When rhombohedral CaLa₂N (space group R3m, no. 160) is calculated with r²SCAN+rVV10, the unscreened Drude plasma energy is 1.44 eV, the smallest principal value of unscreened ħω_p is 1.32 eV, the lowest plasmon excitation energy is 7.45 eV, the localized surface plasmon resonance quality factor −ε_1/ε_2 at 633 nm is 0.44, the α_s (opaque sample) is 49 % and the visible light transmittance of a 10 nm film is 53 %.
We ran r²SCAN on tetragonal Hf₂TaPd (space group P4/mmm, no. 123) and found that its unscreened Drude plasma energy is 5.17 eV, its smallest principal value of unscreened ħω_p is 3.66 eV, its lowest plasmon excitation energy is 18.62 eV, its localized surface plasmon resonance quality factor −ε_1/ε_2 at 633 nm is 0.48, its α_s (opaque sample) is 36 % and its visible light transmittance of a 10 nm film is 24 %.
When La3Ru2Ga9 (space group Immm) is calculated with r²SCAN, the unscreened Drude plasma energy is 1.93 eV, the smallest principal value of unscreened ħω_p is 1.68 eV, the lowest plasmon excitation energy is 14.12 eV, the α_s (opaque sample) is 43 %, the visible light transmittance of a 10 nm film is 17 % and the hyperbolic bandwidth is 0.00 eV.
We ran r²SCAN on orthorhombic MgZn₄Al (space group Immm, no. 71) and found that its unscreened Drude plasma energy is 9.47 eV, its smallest principal value of unscreened ħω_p is 8.82 eV, its lowest plasmon excitation energy is 12.90 eV, its localized surface plasmon resonance quality factor −ε_1/ε_2 at 633 nm is 1.1, its α_s (opaque sample) is 15 % and its visible light transmittance of a 10 nm film is 11 %.
When tetragonal Pd₆InAs (space group P4/mmm, no. 123) is calculated with r²SCAN, the unscreened Drude plasma energy is 2.58 eV, the smallest principal value of unscreened ħω_p is 2.50 eV, the localized surface plasmon resonance quality factor −ε_1/ε_2 at 633 nm is 0.15, the α_s (opaque sample) is 36 %, the visible light transmittance of a 10 nm film is 14 % and the hyperbolic bandwidth is 0.00 eV.
We ran r²SCAN on hexagonal Hf₂CBi (space group P6₃/mmc, no. 194) and found that its unscreened Drude plasma energy is 5.71 eV, its smallest principal value of unscreened ħω_p is 3.52 eV, its lowest plasmon excitation energy is 18.63 eV, its localized surface plasmon resonance quality factor −ε_1/ε_2 at 633 nm is 0.22, its α_s (opaque sample) is 40 % and its visible light transmittance of a 10 nm film is 30 %.
We ran r²SCAN on orthorhombic Zr₃Ru (space group Immm, no. 71) and found that its unscreened Drude plasma energy is 4.42 eV, its smallest principal value of unscreened ħω_p is 3.91 eV, its lowest plasmon excitation energy is 10.90 eV, its localized surface plasmon resonance quality factor −ε_1/ε_2 at 633 nm is 0.04, its α_s (opaque sample) is 39 % and its visible light transmittance of a 10 nm film is 18 %.
When tetragonal Ta₅Ga₂Ge (space group I4/mcm, no. 140) is calculated with r²SCAN, the unscreened Drude plasma energy is 2.93 eV, the smallest principal value of unscreened ħω_p is 2.53 eV, the lowest plasmon excitation energy is 20.43 eV, the α_s (opaque sample) is 46 %, the visible light transmittance of a 10 nm film is 20 % and the hyperbolic bandwidth is 0.00 eV.
We ran r²SCAN on Pd3Pt4Cu (space group C2/m) and found that its unscreened Drude plasma energy is 4.92 eV, its smallest principal value of unscreened ħω_p is 4.25 eV, its localized surface plasmon resonance quality factor −ε_1/ε_2 at 633 nm is 0.99, its α_s (opaque sample) is 22 %, its visible light transmittance of a 10 nm film is 20 % and its hyperbolic bandwidth is 0.00 eV.
We ran r²SCAN on LaCuON (space group P4/nmm) and found that its unscreened Drude plasma energy is 1.74 eV, its smallest principal value of unscreened ħω_p is 0.23 eV, its lowest plasmon excitation energy is 13.10 eV, its α_s (opaque sample) is 73 %, its visible light transmittance of a 10 nm film is 70 % and its hyperbolic bandwidth is 0.11 eV.
When cubic YTiAl₄ (space group F4̄3m, no. 216) is calculated with r²SCAN, the unscreened Drude plasma energy is 2.77 eV, the lowest plasmon excitation energy is 15.33 eV, the α_s (opaque sample) is 42 %, the visible light transmittance of a 10 nm film is 15 % and the interband ε_2 averaged over 800–2500 nm is 35.
When monoclinic AgGeTeS (space group Cm, no. 8) is calculated with r²SCAN+rVV10, the unscreened Drude plasma energy is 3.53 eV, the smallest principal value of unscreened ħω_p is 0.66 eV, the lowest plasmon excitation energy is 15.55 eV, the threshold photon energy ħω_ib for interband absorption is 0.41 eV, the α_s (opaque sample) is 61 % and the visible light transmittance of a 10 nm film is 55 %.
We ran r²SCAN on Pd3Au4Zn4 (space group Immm) and found that its unscreened Drude plasma energy is 6.79 eV, its smallest principal value of unscreened ħω_p is 6.55 eV, its localized surface plasmon resonance quality factor −ε_1/ε_2 at 633 nm is 1.5, its α_s (opaque sample) is 25 %, its visible light transmittance of a 10 nm film is 42 % and its hyperbolic bandwidth is 0.00 eV.
We ran r²SCAN+rVV10 on rhombohedral SrCaCu₂ (space group R3m, no. 160) and found that its unscreened Drude plasma energy is 4.36 eV, its smallest principal value of unscreened ħω_p is 4.18 eV, its lowest plasmon excitation energy is 7.97 eV, its localized surface plasmon resonance quality factor −ε_1/ε_2 at 633 nm is 1.8, its α_s (opaque sample) is 31 % and its visible light transmittance of a 10 nm film is 57 %.
We ran r²SCAN on monoclinic Ca₃RhC₄ (space group C2/m, no. 12) and found that its unscreened Drude plasma energy is 2.53 eV, its smallest principal value of unscreened ħω_p is 2.27 eV, its lowest plasmon excitation energy is 11.29 eV, its α_s (opaque sample) is 69 %, its visible light transmittance of a 10 nm film is 53 % and its hyperbolic bandwidth is 0.00 eV.
We ran r²SCAN on Ni5Ge3 (space group Cmmm) and found that its unscreened Drude plasma energy is 5.00 eV, its smallest principal value of unscreened ħω_p is 4.32 eV, its lowest plasmon excitation energy is 19.46 eV, its localized surface plasmon resonance quality factor −ε_1/ε_2 at 633 nm is 0.15, its α_s (opaque sample) is 43 % and its visible light transmittance of a 10 nm film is 30 %.
When rhombohedral Mg₂PdAl₃ (space group R3̄m, no. 166) is calculated with r²SCAN, the unscreened Drude plasma energy is 6.06 eV, the smallest principal value of unscreened ħω_p is 4.98 eV, the lowest plasmon excitation energy is 15.06 eV, the localized surface plasmon resonance quality factor −ε_1/ε_2 at 633 nm is 0.54, the α_s (opaque sample) is 28 % and the visible light transmittance of a 10 nm film is 18 %.
When orthorhombic LuNiAl₄ (space group Cmcm, no. 63) is calculated with r²SCAN, the unscreened Drude plasma energy is 4.50 eV, the smallest principal value of unscreened ħω_p is 2.84 eV, the lowest plasmon excitation energy is 16.31 eV, the α_s (opaque sample) is 38 %, the visible light transmittance of a 10 nm film is 16 % and the hyperbolic bandwidth is 0.00 eV.
We ran r²SCAN on La3Ag4Al2 (space group C2/m) and found that its unscreened Drude plasma energy is 3.22 eV, its smallest principal value of unscreened ħω_p is 2.67 eV, its lowest plasmon excitation energy is 11.52 eV, its localized surface plasmon resonance quality factor −ε_1/ε_2 at 633 nm is 0.58, its α_s (opaque sample) is 38 % and its visible light transmittance of a 10 nm film is 35 %.
When Y6SiSe5 (space group C2/m) is calculated with r²SCAN, the unscreened Drude plasma energy is 4.15 eV, the smallest principal value of unscreened ħω_p is 3.91 eV, the lowest plasmon excitation energy is 1.84 eV, the transparency window width above the plasmon energy is 0.00 eV, the α_s (opaque sample) is 49 % and the visible light transmittance of a 10 nm film is 68 %.
When trigonal Nb₁₀Si₆C (space group P3̄1m, no. 162) is calculated with r²SCAN, the unscreened Drude plasma energy is 3.36 eV, the lowest plasmon excitation energy is 20.46 eV, the α_s (opaque sample) is 42 %, the visible light transmittance of a 10 nm film is 22 %, the hyperbolic bandwidth is 0.00 eV and the interband ε_2 averaged over 800–2500 nm is 45.
We ran r²SCAN on tetragonal ScTi₄Pt₅ (space group P4/mmm, no. 123) and found that its unscreened Drude plasma energy is 5.12 eV, its smallest principal value of unscreened ħω_p is 4.99 eV, its lowest plasmon excitation energy is 12.34 eV, its localized surface plasmon resonance quality factor −ε_1/ε_2 at 633 nm is 0.31, its α_s (opaque sample) is 39 % and its visible light transmittance of a 10 nm film is 25 %.
We ran r²SCAN on orthorhombic Hf₂Zr₃Zn₃ (space group Immm, no. 71) and found that its unscreened Drude plasma energy is 2.06 eV, its smallest principal value of unscreened ħω_p is 1.78 eV, its lowest plasmon excitation energy is 15.30 eV, its α_s (opaque sample) is 43 %, its visible light transmittance of a 10 nm film is 20 % and its hyperbolic bandwidth is 0.00 eV.
We ran r²SCAN on monoclinic Sc₆CO₂N₂ (space group C2/m, no. 12) and found that its unscreened Drude plasma energy is 3.41 eV, its smallest principal value of unscreened ħω_p is 2.85 eV, its lowest plasmon excitation energy is 13.13 eV, its α_s (opaque sample) is 60 %, its visible light transmittance of a 10 nm film is 57 % and its hyperbolic bandwidth is 0.00 eV.
When orthorhombic Y₂BiWO₈ (space group Cmmm, no. 65) is calculated with r²SCAN, the unscreened Drude plasma energy is 2.46 eV, the smallest principal value of unscreened ħω_p is 0.17 eV, the lowest plasmon excitation energy is 1.36 eV, the threshold photon energy ħω_ib for interband absorption is 1.64 eV, the transparency window width above the plasmon energy is 0.28 eV and the α_s (opaque sample) is 77 %.
We ran r²SCAN on orthorhombic Sc₂VC₃ (space group Pbam, no. 55) and found that its unscreened Drude plasma energy is 2.54 eV, its smallest principal value of unscreened ħω_p is 1.96 eV, its lowest plasmon excitation energy is 14.54 eV, its α_s (opaque sample) is 54 %, its visible light transmittance of a 10 nm film is 38 % and its hyperbolic bandwidth is 0.00 eV.
We ran r²SCAN on Ta6V7 (space group R-3m) and found that its unscreened Drude plasma energy is 2.65 eV, its smallest principal value of unscreened ħω_p is 2.13 eV, its lowest plasmon excitation energy is 21.57 eV, its α_s (opaque sample) is 37 %, its visible light transmittance of a 10 nm film is 13 % and its hyperbolic bandwidth is 0.00 eV.
We ran r²SCAN on tetragonal BaMg₁₁ (space group I4₁/amd, no. 141) and found that its unscreened Drude plasma energy is 3.11 eV, its smallest principal value of unscreened ħω_p is 2.83 eV, its lowest plasmon excitation energy is 9.97 eV, its localized surface plasmon resonance quality factor −ε_1/ε_2 at 633 nm is 1.5, its α_s (opaque sample) is 20 % and its visible light transmittance of a 10 nm film is 23 %.
When orthorhombic ScPdSi₂ (space group Cmcm, no. 63) is calculated with r²SCAN, the unscreened Drude plasma energy is 4.38 eV, the smallest principal value of unscreened ħω_p is 2.70 eV, the lowest plasmon excitation energy is 17.53 eV, the α_s (opaque sample) is 45 %, the visible light transmittance of a 10 nm film is 27 % and the hyperbolic bandwidth is 0.00 eV.
When LaCuBi2 (space group P4/nmm) is calculated with r²SCAN+rVV10, the unscreened Drude plasma energy is 4.90 eV, the smallest principal value of unscreened ħω_p is 2.19 eV, the lowest plasmon excitation energy is 12.74 eV, the α_s (opaque sample) is 45 %, the visible light transmittance of a 10 nm film is 23 % and the hyperbolic bandwidth is 0.00 eV.
When monoclinic Ni₃RhGe₄ (space group Pm, no. 6) is calculated with r²SCAN, the unscreened Drude plasma energy is 3.95 eV, the smallest principal value of unscreened ħω_p is 2.85 eV, the lowest plasmon excitation energy is 19.03 eV, the α_s (opaque sample) is 46 %, the visible light transmittance of a 10 nm film is 22 % and the hyperbolic bandwidth is 0.00 eV.
When Sr2Pd4AgSb3 (space group P-4m2) is calculated with r²SCAN, the unscreened Drude plasma energy is 4.22 eV, the smallest principal value of unscreened ħω_p is 3.42 eV, the lowest plasmon excitation energy is 12.14 eV, the localized surface plasmon resonance quality factor −ε_1/ε_2 at 633 nm is 0.27, the α_s (opaque sample) is 45 % and the visible light transmittance of a 10 nm film is 47 %.